Calculated properties

VCrBr5Cl, 2D slab | MACE-MPA-0 (machine-learned potential) (remark: doubtful: the cell and its end members may not have kept one structure) | mixing enthalpy ΔH_mix with respect to VCrCl6 and VCrBr6 in the same 2D structure -0.401 meV atom⁻¹